First-principles data

At the DFT-r2SCAN level, Ba4IrSn (C2/c) shows a magnetization M of 0.14 Bohr magnetons per atom.